Q: What does r2SCAN give for Ge4SSe3 (Cmmm)?
A: The ΔEf is -0.13 eV/atom.

Task: estimate the MS-B86bl result for Cu2SiTe3 (Imm2).
Answer: ΔEf -0.05 eV/atom

Q: What does r2SCAN give for Gd6GeTe3Se2 (C2/m) (remark: not the ground state)?
A: The ΔEf is -1.68 eV/atom.

Task: estimate the LDA result for Y3ScGeBiS2 (Pm) (remark: doubtful: it includes the strain energy of another functional's geometry).
Answer: ΔEf -1.51 eV/atom

Q: What does PET-OMat-S (machine-learned potential) give for K3BrI2 (Imm2)?
A: The ΔEf is -1.60 eV/atom.

Q: What does LDA give for Y3Te2S2 (C2/m) (remark: doubtful: it includes the strain energy of another functional's geometry)?
A: The ΔEf is -1.83 eV/atom.

Q: What does r2SCAN-L give for Sc4NbP5 (Immm) (remark: doubtful: it includes the strain energy of another functional's geometry)?
A: The ΔEf is -1.45 eV/atom.

Task: estimate the PBEsol result for CdPb4SeTe4 (Imm2).
Answer: ΔEf -0.37 eV/atom

Q: What does r2SCAN give for Sc3CdIr4Rh4Al4 (P-43m)?
A: The ΔEf is -0.99 eV/atom.

Q: What does MS-PBEl give for NbNi2 (I4/mmm)?
A: The ΔEf is -0.25 eV/atom.

Q: What does HSE06 give for K2SCl4I2 (I4/mmm) (remark: doubtful: it includes the strain energy of another functional's geometry)?
A: The ΔEf is -0.83 eV/atom.

Q: What does HSE06 give for Sn6Ge5Si (P3m1) (remark: doubtful: it includes the strain energy of another functional's geometry)?
A: The ΔEf is 0.13 eV/atom.

Task: estimate the rVV10 result for C4Br4S3 (P-1).
Answer: ΔEf 0.02 eV/atom

Q: What does r2SCAN give for Pb2CdSn3S6 (C2/m) (remark: doubtful: it includes the strain energy of another functional's geometry)?
A: The ΔEf is -0.53 eV/atom.

Task: estimate the PET-OMAD-S (machine-learned potential) result for Pb4SnSTe4 (I4/mmm).
Answer: ΔEf -0.35 eV/atom

Q: What does PBEsol give for Hf5TeS3 (Cm)?
A: The ΔEf is -1.10 eV/atom.

Q: What does LDA give for Ta6Te (C2/c) (remark: doubtful: it includes the strain energy of another functional's geometry)?
A: The ΔEf is 0.20 eV/atom.

Task: estimate the PBEsol result for AgCu2Sn4 (C2/m).
Answer: ΔEf -0.01 eV/atom

Q: What does PBEsol give for TiAu4Zn3 (I41/amd)?
A: The ΔEf is -0.26 eV/atom.

Task: estimate the HSE06 result for Zr4NO (I41md) (remark: doubtful: it includes the strain energy of another functional's geometry).
Answer: ΔEf -1.64 eV/atom

Task: estimate the HSE06 result for Sr4CuAuBi2 (P4/mmm).
Answer: ΔEf -0.74 eV/atom

Task: estimate the HSE06 result for VPtGa (Cmcm).
Answer: ΔEf -0.85 eV/atom

Task: estimate the MS0 result for Mg2La3In (Cmmm) (remark: doubtful: it includes the strain energy of another functional's geometry).
Answer: ΔEf -0.30 eV/atom

Q: What does HSE06 give for BeAg2VSe4 (I-4) (remark: doubtful: it includes the strain energy of another functional's geometry)?
A: The ΔEf is -0.58 eV/atom.